| compound | symmetry | functional | n-type DOS effective mass [m_0] | effective conduction band density of states (300 K) [per cm³] | spacing of the two lowest CBs [eV] | effective mass of holes [m_0] | density-of-states mass md* for holes [m_0] | NV (300 K) [per cm³] |
|---|---|---|---|---|---|---|---|---|
| orthorhombic RaAlH5 | Pna21, No. 33 | DFT-r2SCAN | 1.6 | 4.9e+19 | 0.00 | 0.82 | 1.3 | 3.8e+19 |